First-principles data

compound, space group, case, method, result
(010) monoclinic Ga2S3 surface, -, 9.8-Å-thick slab, GGA-PBE, electron affinity χ 4.43 eV
rhombohedral In2TeP, R-3m, -, LAK, density of states within about 0.4 eV of the Fermi energy 0.209 states/eV per atom
In3AlN4, P3m1, "(11-20) surface, 3.4 Å film", GGA-PBE, ionization potential (IP) 5.64 eV
monoclinic Al3GaMg6O12, Cm, -, MACE-MPA-0 (machine-learned potential), formation energy per atom -2.72 eV atom⁻¹